DFT results

rigid-ion Morse (force field) gives SrTiO3 in Imma (-2.4% biaxial strain in the (001) plane) (remark: doubtful) an energy relative to the unstrained cell of 16.23 meV/atom and a mean in-plane stress, positive in tension of -9.317 GPa.

PET-OMat-S (machine-learned potential) predicts that rhombohedral Li$_4$AuCuSb$_2$ in R3m (+3% (0001) biaxial strain) has an energy relative to the unstrained cell of 11.24 meV/atom and a mean in-plane stress, positive in tension of 3.303 GPa.

PET-OMat-S (machine-learned potential) gives EuPd2Sn2 in P4/nmm (+0.75% biaxial strain in the (100) plane) an energy relative to the unstrained cell of 0.726 meV/atom and a mean in-plane stress, positive in tension of 0.628 GPa.

PET-MAD-S 1.6+D3(BJ) (machine-learned potential) gives orthorhombic K$_4$Ag$_2$AsBi in Amm2 (-1.5% (001) biaxial strain) an energy relative to the unstrained cell of 1.523 meV/atom and a mean in-plane stress, positive in tension of -0.534 GPa.

SevenNet-0 (machine-learned potential) gives orthorhombic ordered W$_{0.5}$Mo$_{0.5}$O$_3$ in Pmm2 ((001) biaxial strain, ε$_∥$ = -4.5%, ε$_⊥$ = 0) an energy relative to the unstrained cell of 100.9 meV/atom and a mean in-plane stress, positive in tension of -26.31 GPa.

RPBE+U gives orthorhombic ordered Sr$_{0.5}$Ca$_{0.5}$TiO$_3$ in Cmmm (-1% (001) biaxial strain) an energy relative to the unstrained cell of 2.068 meV/atom and a mean in-plane stress, positive in tension of -2.738 GPa.

PET-OMat-S (machine-learned potential) predicts that rhombohedral Sb in R-3m (+2.25% shear strain between [0001] and [1-100]) has an energy relative to the unstrained cell of 1.198 meV/atom and a shear stress of 0.512 GPa.

GFN1-xTB (tight binding) gives orthorhombic In$_4$N$_3$As in Amm2 (+2% (010) biaxial strain) an energy relative to the unstrained cell of 4.429 meV/atom and a mean in-plane stress, positive in tension of 1.828 GPa.

r2SCAN meta-GGA predicts that tetragonal niobium phosphide in I4$_1$md (+2.25% (001) biaxial strain) has an energy relative to the unstrained cell of 17.71 meV/atom and a mean in-plane stress, positive in tension of 7.806 GPa.

PET-OMat-S+D3(BJ) (machine-learned potential) gives defect chalcopyrite zinc gallium selenide (+2% (001) biaxial strain) an energy relative to the unstrained cell of 3.453 meV/atom and a mean in-plane stress, positive in tension of 1.116 GPa.

PET-OMat-S (machine-learned potential) gives TiZnGa2 in P4/mmm (+0.5% uniaxial strain along [001]) an energy relative to the unstrained cell of 0.181 meV/atom and a uniaxial stress, positive in tension of 0.759 GPa.

DFT (PBEsol) predicts that orthorhombic Ag$_7$Cd in Cmmm (-2% (010) biaxial strain) (remark: doubtful) has an energy relative to the unstrained cell of 5.627 meV/atom.